SevenNet-0+D3(BJ) (machine-learned potential) gives ordered Sn₀.₅Si₀.₅O₂ (space group Imm2, no. 44) (remark: without LO-TO splitting) a highest Γ-point phonon frequency of 1060 cm-1.
rigid-ion Morse (force field) predicts that Si₂GeO₆ (space group C222, no. 21) (+1.2% (100) biaxial strain) has an energy relative to the unstrained structure of 2.557 meV atom⁻¹ and a mean biaxial stress (tension positive) of 2.305 GPa.
In the lab, Co (Fm-3m) shows a saturation moment per atom of 1.7 μB (close-packed cubic). DFT-PBE gives face-centered cubic Co a total magnetic moment per atom of 1.65 μ_B/atom.
GFN1-xTB (tight binding) gives ordered Si₀.₅Ge₀.₂₅Sn₀.₂₅ (space group P4̄m2, no. 115) (-1% [001] uniaxial strain) an energy relative to the unstrained structure of 0.398 meV atom⁻¹ and a uniaxial stress (+ tensile, − compressive) of -0.540 GPa.
DFT-r2SCAN gives ZrWN₂ (space group P3̄m1, no. 164) an electronic DOS in a window of about ±0.2 eV centered on the Fermi energy of 0.281 states/eV per atom.
DFT-r2SCAN gives Bi₂TaPO₈ (space group Cm, no. 8) (remark: doubtful: it includes the strain energy of another functional's geometry) an E_form of -2.04 eV/atom.
TPSS predicts that PbBi₂ZrO₆ (space group Pmm2, no. 25) has a calculated E_gap of 1.11 eV.
DFT-PBE gives CaMg₂PBi (space group P3m1, no. 156) (+1.2% (112̄0) biaxial strain) a directional harmonic mean hole mass ⟨1/m_h*⟩⁻¹ of 0.207 m_0.